Computed values

[optB86b-vdW] TaPd5 in C2/m: electronic DOS in a window of about ±0.2 eV centered on the Fermi energy = 0.502 states/eV per atom
[DFT (PBEsol)] MgPd5P in P4/mmm: formation energy from the elements = -0.62 eV atom⁻¹
[DFT (PBEsol)] Fe2Ni3Au in P4/mmm, on the lattice of Fe2Ni3Cu: electronic DOS in a window of about ±0.2 eV centered on the Fermi energy = 0.712 states/eV per atom, spin polarization near EF = -32.15 %, highest spin magnetic moment among all atomic sites = 2.477 μB
[DFT (r2SCAN)] NbAgAu3 in Cm: mass density = 15.14 g/cm³, mean nearest-neighbor separation = 2.816 Å, length of lattice vector a = 8.963 Å, length of lattice vector b = 4.221 Å, c = 6.336 Å, ∠(a, c) of the conventional cell = 133.6 degrees